Computed values

FeSi23O48 (C2)
functional: DFT-r2SCAN
ΔEf: -2.93 eV/atom

Gd6FeSb2 (P-62m)
functional: DFT-r2SCAN
highest magnetic moment on any atom: 7.51 μ_B
spontaneous magnetization: 2.12 T
unsigned degree of spin polarisation at EF: 35 %
min(E_non-FM) − EFM: -129 meV per magnetic atom

Zr4GeC2 (Cmcm), (023) surface
functional: r2SCAN+rVV10
surface energy γ: 2.21 J/m^2

Al15Sn8MoO32 (P1)
functional: DFT-r2SCAN
average volume per atom: 14.3 A^3/atom

CaLaPd (Cmcm)
functional: r2SCAN+rVV10
average volume per atom: 31.2 A^3/atom

Hg3BeTe4 (I-42m), (0 0 1)-oriented surface, against: water
functional: band alignment (HSE06, as a correction to r2SCAN+rVV10)
remark: about 0.5 eV less on a face of like energy
height of the HSE06 conduction band edge above the water reduction level at pH 7: 0.03 eV

Li2MnO2 (P-3m1)
functional: r2SCAN+U
ΔEf: -2.00 eV/atom

Mg2FeF6 (P4_2/mnm)
functional: r2SCAN+U
calculated minimum vertical gap between the valence and conduction bands: 3.62 eV

Zn2FeV3O11 (P-1), (1 0 1)-oriented surface
functional: DFT-r2SCAN
surface energy γ: 0.61 J/m^2

Fe8Al (R-3), (11-26)-oriented surface
functional: DFT-r2SCAN
surface energy γ: 2.58 J/m^2

La7InAl7VO24 (P1)
functional: r2SCANh
ΔEf: -3.40 eV/atom

Pb2SiO6 (C2/c)
functional: derived from HSE06, and from the study of self-trapping (r2SCAN, with the carrier's self-interaction removed), with any spin-orbit correction
calculated energy gap, corrected for any spin-orbit coupling, minus the depth of the self-trapped hole (STH) state measured from the VBM: 0.15 eV

Cu2PS4 (I-42m), (100) surface
functional: DFT-r2SCAN
work function φ: 5.98 eV

Si7C (P-43m)
functional: DFT-r2SCAN
elastic shear modulus: 81 GPa
tensile modulus: 197 GPa

Ga2GeO5 (Cmcm), temperature: 300, carriers: electrons, doping: 19
functional: DFT-r2SCAN
electron drift mobility along the second-best axis at T = 300 K from AMSET: 138 cm2/V·s
polar optical phonon (POP) fraction of intrinsic electron scattering at 300 K: 96 %
Fröhlich scattering rate for electrons in the pristine material at 300 K: 42.3 per ps
electron mobility at n = 10¹⁹ cm⁻³ and 300 K (AMSET): 129 cm2/V·s
σ (AMSET, ne = 10¹⁹ cm⁻³, T = 300 K): 207 S/cm
AMSET power factor at 300 K and optimal electron doping along the most favourable axis: 3.0 μW/(cm K²)

K3Nb6SBr17 (C2/c)
functional: DFT-HSE06
calculated minimum vertical gap between the valence and conduction bands: 0.84 eV
calculated energy gap including spin-orbit interaction: 0.82 eV

Sc2Ti2N3 (C2/m), (3 1 -1)-oriented surface
functional: DFT-r2SCAN
H adsorption energy (r2SCAN): -0.989 eV

In2Se5 (C2/m), Cd substituting for In (Cd_In)
functional: r2SCAN+rVV10, against HSE06's band edges
deepest defect level measured from the nearest band edge: 0.28 eV
acceptor level position above Ev: 0.28 eV
classical carrier capture barrier ΔEb: 1.14 eV
acceptor-related photoluminescence band maximum ħω_max: 1.02 eV

Cd4BeTe5 (R3m), (11-20)-oriented surface
functional: band alignment in G0W0 (on r2SCAN's bands)
ionisation potential of the most stable crystal face from one-shot GW: 6.13 eV
electron affinity χ at the G_0W_0 level: 4.12 eV

BiSbTeSe2 (R3m)
functional: DFT-HSE06
calculated electronic band gap: 0.59 eV
measured: BiSbTeSe2 (phase not stated): band gap 0.3 eV (single crystal, approximate, bulk gap of topological insulator)

baddeleyite-type HfO2
functional: a search for hops corrected in HSE06 (with a learned potential, which alone relaxed some or all structures)
copper interstitial migration energy along the most favorable pathway (HSE06): 1.907 eV

Ba2Zn6Si3 (P-62m)
functional: DFT-r2SCAN
bulk modulus K: 58 GPa

Ba2HfTiO6 (Fm-3m)
functional: r2SCAN+rVV10
volumetric mass density: 7.35 g/cm3
signed distance to the hull of all other phases (positive above): 2 meV per atom
atomization energy per atom: 6.92 eV/atom

KSrNb2O6 (Fm-3m), neutral O vacancy defect (Vac_O), at the O-rich extreme
functional: DFT-r2SCAN
ΔEf: 6.61 eV